Eu2Rh5B4 [Fmmm] by DFT (r2SCAN) → heat of formation -0.7 eV per atom
KFe2S3 [Cmcm] by DFT (r2SCAN) → heat of formation -0.9 eV per atom
Li2Mg(CO3)2 [R3] by r²SCAN+rVV10 → heat of formation -2.1 eV per atom
hexagonal cobalt(II) oxide by hybrid DFT (HSE06) → heat of formation -1.5 eV per atom [experiment: CoO (Fm-3m): formation enthalpy = -240.6 kJ/mol (298 K)]
indium triphosphide [R-3m] by DFT-PBE → heat of formation -0.1 eV per atom
Li2Ba2LaN3 [P3m1] by rev-vdW-DF2 → heat of formation -0.7 eV per atom
Ba2SrI6 [P-3] by vdW-DF-cx → heat of formation -1.8 eV per atom
Cs2Tl [Fm-3m] by DFT-PBE → heat of formation 0.1 eV per atom
Rb2Pt3O8 [R-3m] by r²SCAN+rVV10 → heat of formation -0.9 eV per atom
Li3BeTeBr3 [P3m1] by DFT (r2SCAN) → heat of formation -1.4 eV per atom
CoVAs2O6 [P4122] by r²SCAN+U → heat of formation -1.6 eV per atom
LiNiSi2O6 [C2/c] by DFT (r2SCAN) → heat of formation -2.4 eV per atom
MgFe2F6 [P-1] by r²SCAN+U → heat of formation -3.0 eV per atom
LiEuF3 [Pnma] by r²SCAN+rVV10 → heat of formation -3.7 eV per atom
TiCoGe [F-43m] by DFT (r2SCAN) → heat of formation -0.5 eV per atom
BaCo2O3 [Imm2] by r²SCAN+U+rVV10 → heat of formation -1.7 eV per atom
TlCr5Te8 [C2/m] by r²SCAN+rVV10 → heat of formation -0.4 eV per atom
K2AuAsS4 [P21/m] by r²SCAN+rVV10 → heat of formation -0.8 eV per atom
Yb2InBr5 [I4/mcm] by r²SCAN+rVV10 → heat of formation -1.8 eV per atom
K4LiTlO4 [I222] by DFT (r2SCAN) → heat of formation -1.3 eV per atom
BaCr2O4 [P21/m] by DFT (r2SCAN) → heat of formation -2.6 eV per atom
TlSbF4 [P21/c] by DFT (r2SCAN) → heat of formation -2.3 eV per atom
Cs2BeSn4 [F-43m] by DFT (r2SCAN) → heat of formation -0.1 eV per atom
La3IrO7 [Cmcm] by r²SCAN+rVV10 → heat of formation -2.9 eV per atom
Cs2AuICl6 [C2/m] by r²SCAN+rVV10 → heat of formation -1.3 eV per atom
Nb2Fe3Ga [P63/mmc] by DFT (r2SCAN) → heat of formation -0.2 eV per atom
KNiCrF6 [F-43m] by r²SCAN+U → heat of formation -2.8 eV per atom
CaRhSn2 [Cmcm] by DFT (r2SCAN) → heat of formation -0.7 eV per atom
Ta7Co4B7Te2 [Cm] by r²SCAN+rVV10 → heat of formation -0.5 eV per atom
Mg6O6S [P2] by r²SCAN+rVV10 → heat of formation -2.7 eV per atom
fluorite-type cobalt disilicide by DFT (r2SCAN) → heat of formation -0.4 eV per atom [experiment: formation enthalpy = -24.6 kcal/mol, or -0.356 eV/atom (298 K)]
KNaHgTe2 [P3m1] by DFT (r2SCAN) → heat of formation -0.8 eV per atom